formula; system; functional; remark; Cu 2p3/2 XPS peak position on a Fermi-referenced binding-energy scale calibrated with one measured line [eV]; XPS chemical shift of Cu 2p3/2 from the substrate component [eV]
bare Cu(111); "surface Cu atom (bonded to 9 Cu, and to As of the adsorbate; 0.1 Å above the adsorbate-free surface's top heavy atom) beside intact adsorbed AsH3, coverage 1.14 per nm²"; PBEsol ΔSCF on r²SCAN+rVV10 geometries; its lab check passed, but had no case like this; 932.98; 0.17